{"compound": "tetragonal BaCdSiTe₄", "space_group": "P4/nbm", "method": "r²SCAN+rVV10", "B0 [GPa]": 22}
{"compound": "tetragonal SrSc₁₈Hf₅N₂₄ (strontium scandium hafnium nitride)", "space_group": "I4/mmm", "method": "r2SCAN meta-GGA", "B0 [GPa]": 219}
{"compound": "hexagonal ScAsO₃", "space_group": "P6₃22", "method": "r²SCAN+rVV10", "B0 [GPa]": 46}
{"compound": "monoclinic Ag₂Te₃O₈", "space_group": "P2₁/c", "method": "r2SCAN meta-GGA", "B0 [GPa]": 31}
{"compound": "monoclinic Yb₂Si₅N₈", "space_group": "Cc", "method": "r2SCAN meta-GGA", "B0 [GPa]": 178}
{"compound": "tetragonal Ti₁₁Mo₅N₁₅ (titanium molybdenum nitride)", "space_group": "P4mm", "method": "DFT (PBEsol)", "B0 [GPa]": 314}
{"compound": "tetragonal CuInTiS₄ (copper indium titanium sulfide)", "space_group": "P4₁22", "method": "r²SCAN+rVV10", "B0 [GPa]": 90}
{"compound": "tetragonal CuMg₁₂Ni₄ScO₁₈", "space_group": "P4/nmm", "method": "r²SCAN+U", "B0 [GPa]": 173}
{"compound": "orthorhombic Na₂Si₂Se₅", "space_group": "Cmcm", "method": "r²SCAN+rVV10", "B0 [GPa]": 21}
{"compound": "orthorhombic LaV₃O₉ (lanthanum vanadium oxide)", "space_group": "C222₁", "method": "r2SCAN meta-GGA", "B0 [GPa]": 39}
{"compound": "monoclinic Bi₁₀MnTe₇ (bismuth manganese telluride)", "space_group": "C2/m", "method": "r²SCAN+rVV10", "B0 [GPa]": 36}
{"compound": "cubic Ti₆Nb₂₁C₂₆ (titanium niobium carbide)", "space_group": "Fm3̄m", "method": "r2SCAN meta-GGA", "B0 [GPa]": 287}
{"compound": "tetragonal Rh₂Pt₆P₃ (rhodium platinum phosphide)", "space_group": "I4₁md", "method": "r2SCAN meta-GGA", "B0 [GPa]": 232}
{"compound": "triclinic Cs₆Ta₅NbBrF₃₅", "space_group": "P1", "method": "r²SCAN+rVV10", "B0 [GPa]": 18}
{"compound": "orthorhombic yttrium oxyborate", "space_group": "Cmc2₁", "method": "r2SCAN meta-GGA", "B0 [GPa]": 148}
{"compound": "monoclinic AlRhF₆ (aluminum rhodium fluoride)", "space_group": "P2₁/c", "method": "r2SCAN meta-GGA", "B0 [GPa]": 59}